DFT results

ScVTe₂O₈ [#14]
functional: r2SCAN+rVV10
total magnetic moment per atom: 0.0 μ_B/atom

MgHg₄Te₅ [#119]
functional: Boltzmann equation in the hybrid HSE06
relative coherence contribution to the lattice thermal conductivity at 300 K (BTE, HSE06): 7.57 %
mean relative phonon linewidth at 300 K (BTE, HSE06): 4.71 %

Sc₆Bi₅Te [#12]
functional: r2SCAN meta-GGA
λ⟨ω²⟩ (r2SCAN): 55 meV²
logarithmic average phonon frequency ω_log in r2SCAN: 16.6 meV

copper(II) orthovanadate (Cu₃V₂O₈) [#2]
functional: PBE0
remark: the magnetic order is undecided
total magnetic moment per atom: 0.0 μ_B/atom

SrZrTeO₆(101̄1) surface [#149]
functional: r2SCAN meta-GGA
remark: may be polar
E_surf: 1.0 J/m^2

B2 RhZn(110) surface
functional: r2SCAN meta-GGA
E_surf: 1.9 J/m^2

Nb₂MnB₂ [#127]
functional: r2SCAN meta-GGA
fraction of incident solar radiation absorbed by a flat surface: 43 %
daylight transmittance at a film thickness of 10 nm: 21 %
plasmonic quality factor −ε_1/ε_2 at 633 nm: 0.00
R at 633 nm: 54 %
average interband ε_2 from 800 to 2500 nm: 44.3
volume-normalized absorption cross-section of a small spherical particle in water, averaged over λ = 700–1350 nm: 4.3 μm² per μm³

ZnGaAsS [R3m]
functional: DD-r2SCANH with spin-orbit coupling
calculated E_gap: 1.8 eV

AgCrF₆ [#2]
functional: r2SCAN meta-GGA
density: 4.41 g/cm^3
energy above the lowest-energy combination of other phases: -33 meV/atom
crystal binding energy relative to isolated atoms: 3.67 eV per atom

V₄WCr [#65]
functional: r2SCAN meta-GGA
total magnetic moment per atom: 0.0 μ_B/atom

TiSn₂O₄ [#135]
functional: r2SCAN meta-GGA
r2SCAN phonon thermal conductivity in the a direction at 300 K from Boltzmann transport theory: 2.04 W/m·K
phonon thermal conductivity along b at 300 K from r²SCAN Boltzmann transport calculations: 2.04 W/m·K
lattice thermal conductivity along the c axis at 300 K (BTE, r2SCAN): 5.64 W/m·K
Λ_50 at 300 K (phonon BTE, r2SCAN): 21.5 nm
direction-averaged phonon thermal conductivity of the isotopically pure crystal at 300 K from the Boltzmann transport equation with r2SCAN: 3.27 W/m·K
relative weight of four-phonon processes in the scattering of heat-conducting phonons at 300 K (r2SCAN Boltzmann transport): 15.3 %

La3Si2 [P4/mbm]
functional: r2SCAN+rVV10
remark: the magnetic order is undecided
largest local moment: 0.12 μB
μ_0M: 0.06 T
abs(P(E_F)): 32 %
FM stabilisation energy against the most favourable competing order: 4 meV per magnetic atom

Cu2Ni3Se8 [C2/m]
functional: r2SCAN meta-GGA
shear modulus μ: 25 GPa
elastic modulus: 67 GPa

Pb₃SnTe₄ [#123]
functional: r2SCANh
calculated minimum direct band gap: 0.85 eV
density: 7.62 g/cm^3
energy above the lowest-energy combination of other phases: 4 meV/atom

NbMoB(131) surface [#63]
functional: r2SCAN meta-GGA
E_surf: 3.2 J/m^2

BaGaAlO₄ [#5]
functional: Boltzmann equation in r2SCAN
mean ratio of phonon line width to phonon frequency at 300 K (DFT-BTE, r2SCAN): 9.17 %